compound; symmetry; system; functional; remark; result
gaseous MoCl3(PMe3)⁺; -; triplet, cation of: trichloro(trimethylphosphine)molybdenum; r²SCAN-D4//ωB97X-D3(BJ); the singlet is spin-contaminated, so the true gap is probably about twice this; E(singlet) − E(triplet) 0.34 eV
CH3 adsorbed on IrAl(110) exposing both Al and Ir atoms; -; -; rev-vdW-DF2; this method missed its lab check; "ΔE_ads (negative for stable adsorption) -2.04 eV; reaction energy of formation from gaseous CH4 and gaseous H2 0.42 eV"
amorphous oxide with a metal composition of In:Ga:Zn = 2:1:3; -; "nearest metal to an H on metal at an O vacancy holding one H (charge -1; with two electrons trapped on metals)"; HSE06 on r²SCAN geometries; "such values missed their lab check; a learned potential made the glass; some sites may ionize in a larger cell; some sites include a lasting rearrangement of the glass; most sites are probably less stable than at charge +1"; "⁶⁷Zn nuclear quadrupole coupling constant C_Q (mean absolute value, 5 sites with Zn in that position) 28.2 MHz; ⁶⁷Zn C_Q magnitude (min of 5 Zn sites) 23.1 MHz; maximum magnitude of the ⁶⁷Zn quadrupolar coupling constant C_Q over 5 sites where that atom is Zn 39.6 MHz; 1σ spread in the magnitude of C_Q(⁶⁷Zn) across 5 Zn sites 6.6 MHz"
the aqueous oxidation of the Ge-Si bond of Ge(SiH3)(OH)2-SiH3 (a cluster model of SiGe) by H2O2; -; 2 further explicit waters, etchant at 1 mol/L, multistep oxidation; PBE0-D3(BJ)/SMD//B3LYP-D4; "this method missed its lab check; the change with temperature is unreliable; ωB97M-V's barriers for Ge and SiGe are far above those from measured etch rates"; common logarithm of the transition-state theory (TST) rate per bond per second in 1 molar etchant at 80 °C -0.4
beta-Si3N4 (0001) surface, 6.0 NH2/nm² + 6.0 NH/nm²; -; "reaction N-Hf(NH2)2(NMe2)* + NH3 → N-Hf(NH2)3* + HNMe2 (co-reactant's ligand exchange; following N-H* + Hf(NMe2)4 → N-Hf(NMe2)3* + HNMe2 and then N-Hf(NMe2)3* + NH3 → N-Hf(NH2)(NMe2)2* + HNMe2 and then N-Hf(NH2)(NMe2)2* + NH3 → N-Hf(NH2)2(NMe2)* + HNMe2; the grafted Hf is bonded to one N, one NH and one NH2 of the surface), periodic surface cell, 1.50 nm²"; ωB97M-V//r²SCAN+rVV10; r2SCAN+rVV10 missed its lab check on barriers; "activation barrier from the adsorbed state 1.02 eV; TS energy vs. separated reactants 0.34 eV; reverse activation barrier measured from the adsorbed final state 0.87 eV; overall kinetic barrier for reaction and desorption (largest cumulative climb between any state and a later one) 1.05 eV"
the reaction hfac* + N2H4* → Hhfac* + NH2NH* on Ir(111); -; Hhfac: hexafluoroacetylacetone (enol), hfac: hexafluoroacetylacetonate; harmonic transition-state theory on rev-vdW-DF2; "this method missed its lab check on barriers; a lower minimum lies just before the saddle"; "lg(kf/s⁻¹) at 200 °C, site-normalised, unit coverages 13.0; lg(kf/s⁻¹) at 300 °C, site-normalised, unit coverages 13.1; lg(kf/s⁻¹) at 400 °C, site-normalised, unit coverages 13.1"
ZrCp(NMe2)3 adsorbed on TiN(111), with a full layer of O in the places of the next N, and H on one O in three; -; coverage 0.62 per nm², intact; vdW-DF2; "not checked against measurements; an idealized termination; at best metastable, as a reacted form is lower in r2SCAN+rVV10"; binding energy to the surface (negative if bound) -1.07 eV
4H-SiC; P63mc; interstitial oxygen atom neighboring a boron atom occupying a carbon lattice site, 4H polytype, charge 0, spin 1/2, on the hexagonal site of C, about Cs symmetry, nucleus: O with 1 B at 1.40 Å and 2 Si at 1.63 to 1.85 Å, part of the defect, 1.4 Å from the atom with the most spin; HSE06; this charge is never the stable one; "¹⁷O A-tensor eigenvalue of smallest magnitude -45.9 MHz; ¹⁷O A-tensor eigenvalue of intermediate magnitude -46.4 MHz; ¹⁷O A-tensor eigenvalue of largest magnitude -90.7 MHz; core spin-polarisation contribution to A_iso(¹⁷O) 10.6 MHz"
near-interface Si dangling bond backed by three Si, SiO2 on Si(001); -; 0.7 Å into the Si from interface 2, total charge 0, reaction: Si• + H2 → Si-H + H; r²SCAN+rVV10; "one path at one site in one model; the released atom ends up bonded, not free; an end point may not be fully relaxed; the same calculation in HSE06 missed its lab check"; "energy of the initial state with respect to the neutral dangling bond plus free H2 -0.10 eV; energy of the final state with respect to the neutral dangling bond plus free H2 0.01 eV; reaction energy ΔEr with non-interacting reactants and non-interacting products 1.22 eV"
nickel self-interstitial diffusion along a symmetrical Σ5 (310)/[001] tilt boundary in CsCl-structured NiAl; -; -; RPBE; not checked against measurements; segregation energy referenced to the identical defect in bulk NiAl (negative values favor segregation) -3.33 eV
clean tungsten (110) surface; -; ordered monolayer of the thiol C12H23F3S (R-SH → RS* + ½ H2, R = 12,12,12-trifluorododecyl), packing density 4.04 molecules/nm², 2 per supercell; rev-vdW-DF2; this kind of calculation missed its lab check; d_SAM (top uncoated-surface atom to top adsorbate atom, excl. H) 14.7 angstrom
gas-phase dissociative ionization e⁻ + InH(NMe2) → InH⁺ + NMe2 + 2 e⁻; -; -; CCSD(T)//ωB97X-D3(BJ); not checked against measurements; 0 K thermochemical threshold energy 9.14 eV
gaseous Se(NH2); -; name: amidoselenium; B2GP-PLYP-D3(BJ)//ωB97X-D3(BJ); not checked against measurements; "vertical IP 8.62 eV; AIE 8.56 eV; E(neutral) − E(anion) with both at the neutral equilibrium geometry 0.80 eV; adiabatic electron affinity 1.30 eV; anion vertical electron detachment energy (VEDE) 1.58 eV"
a Si dangling bond (backed by three Si) near the interface of Al2O3 on Si(001); -; 0.9 Å into the Si from interface 1, the upper (001) face of Si against Al2O3, total charge 0, reaction: Si• + HF → Si-F + H; r²SCAN+rVV10; "one path at one site in one model; the released atom ends up bonded, not free; more than one step, with one saddle converged; not checked against measurements"; reverse barrier 0.40 eV
amorphous In-Zn oxide (In:Zn = 1:3); -; In atom (bonded to 5 O at 2.04 to 2.46 Å), defect-free, quenched sample 2; HSE06 on r²SCAN geometries; "such values missed their lab check, which had only other elements; a learned potential made the glass"; QCC C_Q for In-115 -228 MHz
monoclinic ZrO2 (P21/c); -; pinned to the (011) surface mesh of the polar phase at -3% biaxial strain, own lowest-energy film orientation; HSE06 on r²SCAN+rVV10 geometries; not checked against measurements; calculated band gap 5.5 eV